Computed values

| Compound | Case | Functional | Remark | Rise of the SiF2(OH) (at 131.8 fs) [Å] | Rise of the SiF2(OH) (at 200.8 fs) [Å] | Rise of the SiF2(OH) (at 271.3 fs) [Å] | Rise of the SiF2(OH) (at 343.3 fs) [Å] | Rise of the SiF2(OH) (at 418.3 fs) [Å] | Rise of the SiF2(OH) (at 494.8 fs) [Å] |
|---|---|---|---|---|---|---|---|---|---|
| reconstructed OH-terminated amorphous SiO2 after addition of HF at 4.1 per nm² | recoil ejection of SiF2(OH) from the surface, SiF2(OH) with 1 Si-O bond to the surface given 15.33 eV of translational energy straight out along the normal, its Si starting 2.76 Å under the highest atom, single run in a 1.45 nm² cell at 0 K | r2SCAN molecular dynamics | a learned potential made the glass | 3.51 | 4.00 | 4.50 | 5.00 | 5.51 | 6.00 |